{"formula": "NH2/NH-terminated a-Si3N4 (4.3 NH2 nm⁻², 4.3 NH nm⁻²)", "case": "etch step (*N)2(*NH)Si(NH2) + HCl(g) → (*N)2(*NH)SiCl + NH3(g) (HCl replacing NH2), at the Si atom initially coordinated to four N atoms at 1.71, 1.71, 1.81 and 1.85 Å, breaking the 1.71 Å bond, 1.16 nm² supercell", "xc": "HSE06-D3(BJ)//r2SCAN+rVV10", "remark": "not checked against measurements; its edge-sharing tetrahedra may be unusually reactive; one patch of a glass that a learned potential made; one site of one small amorphous model; the surface is metastable, as it has a lower form", "reaction energy (from the separated reactants to the separated products) [eV]": -0.33, "reaction energy (from the separated reactants to the adsorbed products, before desorption) [eV]": -0.88, "desorption energy of the gaseous product [eV]": 0.55}
{"formula": "BN", "sg": "F-43m", "case": "C on B's site next to S on N's site, in its lowest form at each charge", "xc": "HSE", "remark": "not checked against measurements", "relaxation volume (charge +1, Fermi level at the valence band top) [Å³]": 9.3, "relaxation volume (charge +1, Fermi level at the conduction band bottom) [Å³]": 9.8, "slope of the formation energy with tensile biaxial strain in the (001) plane (charge +1, Fermi level at the valence band top) [meV/%]": -364, "slope of the formation energy with tensile strain under uniaxial stress along [110] (charge +1, Fermi level at the valence band top, minimum over orientations) [meV/%]": -225, "slope of the formation energy with tensile strain under uniaxial stress along [110] (charge +1, Fermi level at the valence band top, maximum over orientations) [meV/%]": -143}
{"formula": "clean amorphous HfO2 after replacing O with 2 Cl at 7.5 nm⁻²", "case": "recoil ejection of HfCl3 from the surface, whole HfCl3 group kicked along the outward surface normal, 3 Hf–Cl bonds to the surface, group's Hf atom 1.39 Å below the topmost atom, 1.19 nm² cell, 0 K", "xc": "RPBE on r2SCAN geometries", "remark": "not checked against measurements; a learned potential made the glass", "frozen-atom removal energy (to take neutral HfCl3 far away with every atom frozen) [eV]": 5.25}
{"formula": "bcc-W Σ11[1-10](332) STGB with C impurities", "case": "1.06 solutes per nm² of boundary", "xc": "RPBE", "remark": "the same calculation in r2SCAN missed its lab check", "segregation energy from its most stable site in bulk W (negative if bound) (most stable site) [eV]": -2.59}
{"formula": "alpha-quartz SiO2", "sg": "P3221", "case": "Hf on Si's site next to S on O's site, charge 0, atom: Hf with 3 O at 1.92 Å and 1 S at 2.37 Å, part of the defect", "xc": "r2SCAN ΔSCF", "remark": "such values missed their lab check, which had only other elements; the frozen core may make Hf's shifts 10 to 20% too large", "core-level Hf 4f binding-energy shift (relative to Hf on Si's site at charge 0) [eV]": -0.18, "initial-state part of the Hf 4f shift (relative to Hf on Si's site at charge 0) [eV]": 0.15, "final-state (screening) part of the Hf 4f shift (relative to Hf on Si's site at charge 0) [eV]": -0.33}
{"formula": "amorphous In-Ga-Zn oxide (In:Ga:Zn = 5:1:6)", "case": "O atom (bonded to 2 In and 2 Zn; 3.45 Å from the defect) at an O vacancy (charge +2; the missing O was bonded to 2 In and 2 Zn; nearest metals In at 2.2 Å, Zn at 2.5 Å, Zn at 2.5 Å, Zn at 2.9 Å and Zn at 3.2 Å)", "xc": "r²SCAN", "remark": "such values missed their lab check; a learned potential made the glass; includes a lasting rearrangement of the glass", "quadrupole coupling C_Q of ¹⁷O [MHz]": 1.86, "field-gradient asymmetry η": 0.36}
{"formula": "reaction Co(Me-amd)2* → Co(CH3NC(CH3)NCH2)(Me-amd)* + H* on Co/Si-terminated CoSi(100) precovered with 6.4 Cl per nm²", "case": "1.56 nm² cell, Me-amd: N,N'-dimethylacetamidinate", "xc": "rev-vdW-DF2", "remark": "the barrier may be far too high, as the path may not begin at the reactant's lowest pose; the surface itself rearranges; the layer rearranges into a higher form than its reference, and a lower one may exist; the barrier may be too low, as DFT didn't follow the whole path", "C-H distance in the transition state (breaking bond) [Å]": 1.51, "magnitude of the transition state's imaginary frequency (rigid slab) [cm-1]": 783, "net Bader charge on the adsorbate in the transition state [e]": -0.80, "zero-point correction to the forward barrier [eV]": -0.15}
{"formula": "defect complex of N_O and H near the interface of amorphous HfO2 on amorphous In2O3", "case": "0.6 angstroms inside the In2O3 (amorphous) from interface 1", "xc": "HSE", "remark": "one site in one model; a metastable level; the glass itself may hold the carrier; the passivant doesn't stay bonded at the defect; includes a wider rearrangement of the stack; an unsure charge correction; its depth differs with its charge; this method missed its lab check", "transition level above valence band of amorphous In2O3 (+5/+4) [eV]": 2.04, "transition level above valence band of amorphous In2O3 (+4/+3) [eV]": 1.97}
{"formula": "amorphous 1:2:1 indium-gallium-zinc oxide", "case": "O atom (bonded to 2 Ga and 1 Zn; 2.53 Å from the defect) at an O vacancy (charge 0; the missing O was bonded to 1 In and 2 Ga; nearest metals Ga at 1.5 Å, Ga at 1.8 Å, In at 2.9 Å, In at 2.9 Å and Zn at 3.2 Å)", "xc": "HSE06 on r2SCAN geometries", "remark": "such values missed their lab check; a learned potential made the glass", "quadrupole coupling C_Q of ¹⁷O [MHz]": 5.59}
{"formula": "amorphous In-Ga oxide (In:Ga = 2:1)", "case": "Ga atom (bonded to 4 O; 2.84 Å from the defect) at an O vacancy holding two H (charge +2; as one H on metal and a hydroxyl; the missing O was bonded to 1 In and 2 Ga; nearest metals Ga at 1.8 Å, Ga at 2.0 Å, In at 2.6 Å, In at 3.3 Å and In at 3.3 Å)", "xc": "r²SCAN", "remark": "such values missed their lab check; a learned potential made the glass; includes a lasting rearrangement of the glass", "quadrupole coupling C_Q of ⁷¹Ga [MHz]": 14.9, "field-gradient asymmetry η": 0.18}
{"formula": "alpha-Ga2O3", "sg": "R-3c", "case": "interstitial Al, charge +3, no free-carrier scattering, 1e20 defects/cm³, 300 K, relaxation-time approximation", "xc": "HSE06 (partly with r2SCAN force constants) + T-matrix and Boltzmann transport", "remark": "the same calculation in r2SCAN missed its lab check on dopants that give free carriers; the defect's scattering is probably a little low", "phonon frequency (below which 50% of the heat is carried) [THz]": 2.2, "phonon mean free path (below which 50% of the heat is carried) [nm]": 53}
{"formula": "Sb/1T-PtS2 monolayer (single adatom)", "xc": "r2SCAN+rVV10", "remark": "functionals disagree on its spin", "distance to the nearest S atom (at its lowest site) [Å]": 2.37, "height above the clean surface's outermost atom (at its lowest site) [Å]": 2.31, "Bader charge (at its lowest site) [e]": 0.37, "magnitude of its Hirshfeld spin moment (at its lowest site) [μB]": 0.94}